Task: estimate the PET-MAD-S 1.6+D3(BJ) (machine-learned potential) result for GePbS6Se2Zr2 (space group #8) ((100) in-plane biaxial strain of +0.5%) (remark: without LO-TO splitting).
Answer: maximum zone-center phonon frequency (no LO-TO splitting) 526 cm-1

Q: What does DFT-HSE06 give for ClCs4I4Tl (space group #79) (-1.6% [100] uniaxial strain) (remark: without LO-TO splitting)?
A: The maximum zone-center phonon frequency (no LO-TO splitting) is 101 cm-1.

Q: What does EAM (force field) give for Pt5Au (space group P4/mmm) (at 15 GPa) (remark: without LO-TO splitting)?
A: The maximum zone-center phonon frequency (no LO-TO splitting) is 176 cm-1.

Q: What does DFT-PBEsol give for Co4Al3Ge (space group P4/mmm) (remark: without LO-TO splitting)?
A: The maximum zone-center phonon frequency (no LO-TO splitting) is 385 cm-1.

Task: estimate the MACE-MPA-0 (machine-learned potential) result for W3Fe5 (space group P4/mmm) (remark: without LO-TO splitting).
Answer: maximum zone-center phonon frequency (no LO-TO splitting) 205 cm-1

Q: What does PET-OMAD-S+D3(BJ) (machine-learned potential) give for BF4H3O (space group #2) (pressure: 3 GPa) (remark: without LO-TO splitting)?
A: The maximum zone-center phonon frequency (no LO-TO splitting) is 3116 cm-1.

Q: What does DFT-PBEsol give for ZnN6 (space group C2) (remark: without LO-TO splitting)?
A: The maximum zone-center phonon frequency (no LO-TO splitting) is 2220 cm-1.

Task: estimate the DFT-r2SCAN result for Cu3V (space group #225) (remark: without LO-TO splitting).
Answer: maximum zone-center phonon frequency (no LO-TO splitting) 265 cm-1

Task: estimate the DFT-PBEsol result for Al2As2GaInSb2 (space group #8) (+3.6% [010] uniaxial strain) (remark: without LO-TO splitting).
Answer: maximum zone-center phonon frequency (no LO-TO splitting) 331 cm-1

Task: estimate the DFT-HSE06 result for MoNi (space group P4/mmm) (on the lattice of MoIr) (remark: doubtful: the cells may be in different spin or electronic states, so their differences needn't come from the stated change; without LO-TO splitting).
Answer: maximum zone-center phonon frequency (no LO-TO splitting) 214 cm-1

Task: estimate the DFT-PBEsol result for copper germanium sulfide (Cu2GeS3) (space group #44) (-2.25% uniaxial deformation along [010], cell otherwise fixed) (remark: without LO-TO splitting).
Answer: maximum zone-center phonon frequency (no LO-TO splitting) 403 cm-1

Q: What does rVV10 give for NbSe2Te2Zr (space group #10) (remark: without LO-TO splitting)?
A: The maximum zone-center phonon frequency (no LO-TO splitting) is 243 cm-1.

Q: What does DFT-PBEsol give for Ga3NSb2 (space group #119) (remark: without LO-TO splitting)?
A: The maximum zone-center phonon frequency (no LO-TO splitting) is 362 cm-1.

Q: What does GFN1-xTB (tight binding) give for BGa4P5 (space group #82) (remark: without LO-TO splitting)?
A: The maximum zone-center phonon frequency (no LO-TO splitting) is 503 cm-1.

Task: estimate the MACE-MPA-0 (machine-learned potential) result for KNbO6Y2 (space group #12) (remark: without LO-TO splitting).
Answer: maximum zone-center phonon frequency (no LO-TO splitting) 752 cm-1

Task: estimate the HSEsol+SOC result for ordered Mg0.5Zn0.5Te (space group #122) (biaxially strained by +1% in the (110) plane, cell otherwise fixed) (remark: without LO-TO splitting).
Answer: maximum zone-center phonon frequency (no LO-TO splitting) 257 cm-1

Q: What does DFT-PBEsol give for Al3BN2P2 (space group #115) (remark: without LO-TO splitting)?
A: The maximum zone-center phonon frequency (no LO-TO splitting) is 716 cm-1.

Task: estimate the MACE-MPA-0 (machine-learned potential) result for Al2AsIn2Sb3 (space group #160) (same cell size and shape as In2Al2PSb3) (remark: without LO-TO splitting).
Answer: maximum zone-center phonon frequency (no LO-TO splitting) 326 cm-1

Task: estimate the HSEsol result for CrMgO6Te (space group #149) (remark: without LO-TO splitting).
Answer: maximum zone-center phonon frequency (no LO-TO splitting) 729 cm-1

Q: What does DFT-r2SCAN give for Au6CdAg (space group Cmmm) (remark: without LO-TO splitting)?
A: The maximum zone-center phonon frequency (no LO-TO splitting) is 151 cm-1.

Task: estimate the DFT (LDA) result for Br3Sn (space group #12) (remark: without LO-TO splitting).
Answer: maximum zone-center phonon frequency (no LO-TO splitting) 254 cm-1

Task: estimate the PET-OMAD-S (machine-learned potential) result for GaLaNPt (space group #129) (remark: without LO-TO splitting).
Answer: maximum zone-center phonon frequency (no LO-TO splitting) 632 cm-1

Task: estimate the DFT-HSE06 result for tetragonal tungsten(VI) oxide (space group #130) (-1.5% [110] uniaxial strain) (remark: without LO-TO splitting).
Answer: maximum zone-center phonon frequency (no LO-TO splitting) 1110 cm-1

Q: What does DFT-PBEsol give for Ge3PbTi8 (space group #44) (pressure: 7.5 GPa) (remark: without LO-TO splitting)?
A: The maximum zone-center phonon frequency (no LO-TO splitting) is 337 cm-1.